InGaZnO4 in the amorphous phase, O atom (bonded to 2 In, 1 Ga and 1 Zn at 1.88 to 2.41 Å), quenched sample no. 6, free of defects by r2SCAN with semicore states (remark: such values missed their lab check; a learned potential made the glass) → quadrupole coupling C_Q of ¹⁷O 3.39 MHz
amorphous multicomponent oxide with In, Ga and Zn cations in a mole ratio of 1:3:6, O atom (bonded to 1 In, 1 Ga and 2 Zn at 1.86 to 2.44 Å), quenched sample no. 3, free of defects by DFT-r2SCAN (remark: such values missed their lab check; a learned potential made the glass) → quadrupole coupling C_Q of ¹⁷O -2.11 MHz, field-gradient asymmetry η 0.45
amorphous multicomponent oxide with In, Ga and Zn cations in a mole ratio of 4:2:3, O atom (bonded to 4 In at 2.12 to 2.46 Å), quenched sample no. 2, free of defects by r2SCAN with semicore states (remark: such values missed their lab check; a learned potential made the glass) → quadrupole coupling C_Q of ¹⁷O 5.32 MHz
amorphous multicomponent oxide with In, Ga and Zn cations in a mole ratio of 3:2:1, O atom (bonded to 1 In and 2 Ga; to 2 In and 2 Ga without the defect; 3.69 Å from the defect) at an O vacancy (charge 0; the missing O was bonded to 2 In and 1 Ga; nearest metals In at 1.7 Å, In at 1.8 Å, Ga at 2.4 Å, In at 3.0 Å and Ga at 3.4 Å) by DFT-r2SCAN (remark: such values missed their lab check; a learned potential made the glass) → quadrupole coupling C_Q of ¹⁷O 4.68 MHz, field-gradient asymmetry η 0.31
amorphous multicomponent oxide with In, Ga and Zn cations in a mole ratio of 5:1:6, O atom (bonded to 3 In and 1 Zn at 1.96 to 2.54 Å), quenched sample no. 2, free of defects by HSE06 on r2SCAN geometries (remark: such values missed their lab check; a learned potential made the glass) → quadrupole coupling C_Q of ¹⁷O -2.79 MHz